Simulation summary

We ran ωB97M-V/SMD//B3LYP-D4 on the first transition state in the aqueous cleavage of the Si-O bond of SiF3-OSi(OH)3 (a cluster model of SiO2) by water (2 further explicit waters, in pure water, associative path; at this point: Si-O forms) and found that its Wiberg bond index of the Si–O bond to the leaving group is 0.76, its IAO net charge q(Si) of the central atom is 2.08 e, its IAO charge on the leaving O is -1.03 e and its Wiberg bond order of the Si–O bond being formed is 0.25.
When the third intermediate in the aqueous cleavage of the Si-O bond of Si(OH)F2-OSi(OH)3 (a cluster model of SiO2) by F⁻ with NH4⁺ (3 further explicit waters, etchant at 1 mol/L, its parts already together, associative path; at this point: adduct) is calculated with ωB97M-V/SMD//B3LYP-D4, the Wiberg bond index of the Si–O bond to the leaving group is 0.32, the IAO net charge q(Si) of the central atom is 1.94 e and the IAO charge on the leaving O is -0.86 e.
We ran ωB97M-V/SMD//B3LYP-D4 on the first transition state for Si–O bond cleavage in Si(OH)₂F-OSiH₃ (SiO₂ cluster model) by H₃PO₄ in water (6 further explicit waters, etchant at 1 mol/L, associative path; at this point: Si-O forms) and found that its Wiberg bond index of the Si–O bond to the leaving group is 0.73, its IAO net charge q(Si) of the central atom is 1.95 e, its IAO charge on the leaving O is -1.01 e and its Wiberg bond order of the Si–O bond being formed is 0.21.
We ran ωB97M-V/SMD//B3LYP-D4 on the third transition state in the aqueous cleavage of the Si-O bond of Si(OSiH3)3-OH (a cluster model of SiO2) by water (helped by H2PO4⁻) (3 further explicit waters, etchant at 1 mol/L, associative path; at this point: H transfer) and found that its Wiberg bond index of the Si–O bond to the leaving group is 0.52, its IAO net charge q(Si) of the central atom is 1.85 e and its IAO charge on the leaving O is -0.81 e.
We ran ωB97M-V/SMD//B3LYP-D4 on the second intermediate in the aqueous cleavage of the Si-O bond of Si(OSiH3)(OH)2-OH (a cluster model of SiO2) by HF with H3PO4 (3 further explicit waters, etchant at 1 mol/L, its parts already together, associative path; at this point: adduct) and found that its Wiberg bond index of the Si–O bond to the leaving group is 0.40, its IAO net charge q(Si) of the central atom is 1.93 e, its IAO charge on the leaving O is -0.69 e and its Wiberg index of the Si–F bond just formed is 0.49.
When the second transition state in the aqueous cleavage of the Si-O bond of SiF3-OHf(OH)3 (a cluster model of a silicate of Hf) by HF with H3O⁺ (3 further explicit waters, etchant at 1 mol/L, its parts already together, associative path; at this point: 2 H transfers) is calculated with ωB97M-V/SMD//B3LYP-D4, the Wiberg bond index of the Si–O bond to the leaving group is 0.70, the IAO net charge q(Si) of the central atom is 2.04 e and the IAO charge on the leaving O is -0.94 e.
We ran ωB97M-V/SMD//B3LYP-D4 on the first transition state in the aqueous cleavage of the Si-O bond of Si(OSiH3)3-OSiH3 (a cluster model of SiO2) by HF with HCl (3 further explicit waters, etchant at 1 mol/L, its parts already together, associative path; at this point: Si-F forms and 2 H transfers) and found that its Wiberg bond index of the Si–O bond to the leaving group is 0.57, its IAO net charge q(Si) of the central atom is 1.89 e, its IAO charge on the leaving O is -0.98 e and its Wiberg bond order of the Si–F bond being formed is 0.23.
We ran ωB97M-V/SMD//B3LYP-D4 on the second transition state in the aqueous cleavage of the Si-O bond of Si-OH at a corner of the cube Si8O12, whose other corners bear H (a cluster model of SiO2) by H3PO4 (3 further explicit waters, etchant at 1 mol/L, associative path; at this point: 3 H transfers) (remark: a structure keeps a stray imaginary mode; the vibrations don't confirm a saddle) and found that its Wiberg bond index of the Si–O bond to the leaving group is 0.58, its IAO net charge q(Si) of the central atom is 1.90 e and its IAO charge on the leaving O is -0.73 e.
We ran ωB97M-V/SMD//B3LYP-D4 on the first intermediate in the aqueous cleavage of the Si-O bond of Si(OH)2-O in the ring Si(OH)2O(SiH2O)3 (a cluster model of SiO2) by two HF (3 further explicit waters, etchant at 1 mol/L, its parts already together, associative path; at this point: adduct) and found that its Wiberg bond index of the Si–O bond to the leaving group is 0.50, its IAO net charge q(Si) of the central atom is 1.91 e, its IAO charge on the leaving O is -0.99 e and its Wiberg index of the Si–F bond just formed is 0.49.
When the second intermediate in the aqueous cleavage of the Si-O bond of Si(NH2)3-OSiH3 (a cluster model of silicon oxynitride) by water (helped by NH3) (3 further explicit waters, etchant at 1 mol/L, associative path; at this point: adduct) is calculated with ωB97M-V/SMD//B3LYP-D4, the Wiberg bond index of the Si–O bond to the leaving group is 0.58, the IAO net charge q(Si) of the central atom is 1.76 e and the IAO charge on the leaving O is -1.03 e.
We ran ωB97M-V/SMD//B3LYP-D4 on TS3 (aqueous Si–O cleavage by HF₂⁻, SiF₃-OSiH₃ cluster model of SiO₂) (1 further explicit water, etchant at 1 mol/L, associative path; at this point: Si-O breaks and 2 H transfers) and found that its Wiberg bond index of the Si–O bond to the leaving group is 0.07, its IAO net charge q(Si) of the central atom is 2.04 e and its IAO charge on the leaving O is -0.89 e.
When the second transition state in the aqueous cleavage of the Si-O bond of Si(OH)2F-OSiH3 (a cluster model of SiO2) by F⁻ (4 further explicit waters, etchant at 1 mol/L, associative path; at this point: Si-O breaks) is calculated with ωB97M-V/SMD//B3LYP-D4, the Wiberg bond index of the Si–O bond to the leaving group is 0.13, the IAO net charge q(Si) of the central atom is 2.01 e and the IAO charge on the leaving O is -1.04 e.
When the first transition state of Si-O bond scission in Si(OSiH₃)F₂-OSiH₃ (cluster model of SiO₂) by acid hydrolysis with H₃O⁺ in water (4 further explicit waters, etchant at 1 mol/L, associative path; at this point: Si-O forms) is calculated with ωB97M-V/SMD//B3LYP-D4, the Wiberg bond index of the Si–O bond to the leaving group is 0.71, the IAO net charge q(Si) of the central atom is 2.01 e, the IAO charge on the leaving O is -1.00 e and the Wiberg bond order of the Si–O bond being formed is 0.21.
We ran ωB97M-V/SMD//B3LYP-D4 on the first intermediate in Si–O bond rupture by aqueous OH⁻ attack on a SiF₃–OSiH₃ cluster representing SiO₂ (6 further explicit waters, etchant at 1 mol/L, associative path; at this point: adduct) and found that its Wiberg bond index of the Si–O bond to the leaving group is 0.65, its IAO net charge q(Si) of the central atom is 1.99 e and its IAO charge on the leaving O is -1.01 e.
We ran ωB97M-V/SMD//B3LYP-D4 on the second reaction intermediate (IM2) in the aqueous-phase Si–O scission of the SiO₂ model cluster Si(OH)₂F-OSiH₃ by HF (6 further explicit waters, etchant at 1 mol/L, associative path; at this point: adduct) and found that its Wiberg bond index of the Si–O bond to the leaving group is 0.37, its IAO net charge q(Si) of the central atom is 1.97 e and its IAO charge on the leaving O is -0.88 e.
We ran ωB97M-V/SMD//B3LYP-D4 on the intermediate in the aqueous cleavage of the Si-O bond of Si(OSiH3)3-OSiH3 (a cluster model of SiO2) by F⁻ with NH4⁺ (3 further explicit waters, etchant at 1 mol/L, its parts already together, associative path; at this point: adduct) and found that its Wiberg bond index of the Si–O bond to the leaving group is 0.53, its IAO net charge q(Si) of the central atom is 1.88 e, its IAO charge on the leaving O is -1.01 e and its Wiberg index of the Si–F bond just formed is 0.47.